First-principles data

- rhombohedral Na2SbNbO6 in R-3: DFT (PBE) (remark: doubtful: it includes the strain energy of another functional's geometry) formation enthalpy -2.03 eV atom⁻¹
- orthorhombic SbNbCl8 in Cmmm: PBE+D3(BJ) formation enthalpy -1.03 eV atom⁻¹